Simulation summary

1. orthorhombic IrRhRuMgGeSi (Pnma): r2SCAN meta-GGA bulk modulus 105 GPa
2. triclinic InGeF7 (P-1): r2SCAN meta-GGA bulk modulus 54 GPa
3. rhombohedral Ti2ScN2 (R-3m): r2SCAN meta-GGA bulk modulus 191 GPa
4. GaHfSe3 (R-3): r2SCAN+D4 bulk modulus 33 GPa
5. Ge4Se7F2 (C2221): r2SCAN+rVV10 bulk modulus 18 GPa
6. cubic SnGa3Co4 (Im-3m): r2SCAN+rVV10 bulk modulus 180 GPa
7. Ge17Te2 (R-3m): r2SCAN+rVV10 bulk modulus 68 GPa
8. tetragonal Sn5Pt3 (I4/m): r2SCAN meta-GGA bulk modulus 103 GPa
9. tetragonal IrRuY2 (P4/mmm): r2SCAN meta-GGA bulk modulus 130 GPa
10. tetragonal CdLi2GeS4 (I-4): r2SCAN meta-GGA bulk modulus 42 GPa
11. orthorhombic In3Ir (Pnma): r2SCAN meta-GGA bulk modulus 107 GPa
12. MoRe2As7 (Fmm2): r2SCAN+rVV10 bulk modulus 175 GPa
13. monoclinic PdAg2Cs2Te3 (P21/m): r2SCAN+rVV10 bulk modulus 27 GPa
14. π-GeS (P213): r2SCAN+rVV10 bulk modulus 28 GPa [experiment: GeS (alpha-SnS type, Pnma): bulk modulus 40.7 GPa]
15. orthorhombic RhGaSiO5 (Pnnm): r2SCAN meta-GGA bulk modulus 166 GPa
16. tetragonal W4V (I4/m): r2SCAN meta-GGA bulk modulus 296 GPa